First-principles data

Formula & System & Method & Remark & Result \\
\hline
(101) face of α-cristobalite (SiO$_2$) bearing 4.9 single silanols (≡Si–OH) per square nanometre & reaction O-SiHMe2* + H → O-SiMe2* + H2 (hydrogen abstraction by a radical; following O-H* + SiH2Me2 → O-SiHMe2* + H2; the grafted Si is bonded to one O of the surface), simulation cell of area 1.63 nm² & HSE06-D3(BJ)//r²SCAN+rVV10 with a ωB97M-V cluster correction & not checked against measurements; no saddle was found & overall kinetic barrier (largest E$_{later}$ − E$_{earlier}$ over all pairs of states, counting desorption) 0.03 eV \\
hydrogen-terminated Si(001)-2×1 surface, in-plane strain +1.5% (positive = tensile) & reaction H* + H* → H2(g) (recombinative desorption; both atoms leave one Si atom) with both atoms from the first of two neighbouring top atoms that aren't dimerised (SiH-H and SiH-H), surface supercell of 2.44 nm² & r²SCAN+rVV10 & this method missed its lab check on barriers; includes a rearrangement after desorption & overall kinetic barrier for reaction and desorption (largest cumulative climb between any state and a later one) 1.97 eV \\